Computed values

Crystal & Space group & Method & Result \\
\hline
RaLu2O4 & Cmcm & DD-r2SCANH with spin-orbit coupling & computed band gap E$_g$ 5.38 eV \\
RbLiSiP$_2$ & P4$_2$22 & r2SCAN+rVV10 & E$_{hull}$ (compound itself excluded from the hull) -52 meV atom⁻¹ \\